Ti2Ni2Sn intermetallic [P42/mnm] was studied in DFT-r2SCAN, where its calculated energy band gap equals 0.00 eV. Within DFT (LDA), substitutional Ca on the Li site (Ca_Li) in LiRuO3 (lithium ruthenium oxide) [R-3c] (sublattice concentration 1/8) (remark: doubtful: a missing or small moment may come from starting with too little spin, or none) is found to have a DOS within ~0.4 eV of EF of 0.630 states/eV per atom. A (010)-oriented surface of In3Al2P4As [Imm2] (slab thickness = 4.1 Å) was studied in DFT-PBEsol, where its valence band maximum below the vacuum level equals 5.27 eV. Within DFT-PBEsol, a (100)-oriented surface of In3GaAs2Sb2 [C2/m] (slab thickness = 13.4 Å) is found to have a mean nearest-neighbour distance of 2.700 Å, a film thickness t from the outermost nuclear positions of 12.45 Å and a smallest interatomic separation of 2.571 Å. Within DFT-r2SCAN, AuAg2 intermetallic [I4/mmm] is found to have a DOS within ~0.4 eV of EF of 0.267 states/eV per atom. Within PBEsol+DMFT, PdAg2F5 (palladium silver fluoride) [P-1] is found to have a maximum PM-phase persistent d-shell moment of 1.666 μ_B and a largest instantaneous d-shell magnetic moment of 1.756 μ_B. Within PET-OMAD-S (machine-learned potential), MgHg4STe4 [I-4m2] is found to have a lowest optical phonon frequency at Γ (imaginary shown as negative) of 10.43 cm⁻¹. Within DFT-PBEsol, a (001) film of Co3PtNi2 (about 10 Å thick, with Cu for the outermost Co) is found to have a magnetic moment of 0.87 Bohr magnetons per atom. W8Ge2GaSi13 [I4mm] (close dopant pair) was studied in DFT-HSE06, where its DOS within ~0.4 eV of EF equals 0.164 states/eV per atom. Within DFT-PBEsol, a neutral Te vacancy (next to 1 Sc, 3 Tl and 2 Y) in YScTl2Te4 [P2/m] (32-atom cell, from the pure elements) is found to have a formation energy E_f of 3.06 eV. Within DFT-PBEsol, Fe5AgGe2 (iron silver germanide) [P-4m2] (middle dopant–dopant configuration) (remark: doubtful) is found to have a pair interaction energy (negative = attractive) of -0.431 eV. A neutral Sn antisite on the As site (Sn_As) in Y10Sn3As3 (yttrium tin arsenide) [P-62m] (calculated in a cell of 32 atoms) was studied in DFT (LDA), where its DOS within ~0.4 eV of EF equals 0.740 states/eV per atom.